First-principles data

Calculations on SnPtS4 (P3m1) (+1.6% biaxial strain in the (0001) plane) with DFT-LDA yield a V/N of 20 Å^3/atom.

Calculations on Ca₆BiSiN₂ (Fm-3m) with r²SCAN yield a V/N of 23 Å^3/atom.

With MACE-MPA-0 (machine-learned potential), we obtain for Hg₄ZnSe₅ (R3m) a V/N of 30 Å^3/atom.

Calculations on Zn₂SeTe (P3m1) (-0.5% biaxial strain in the (11-20) plane) with Stillinger-Weber (force field) yield a V/N of 25 Å^3/atom.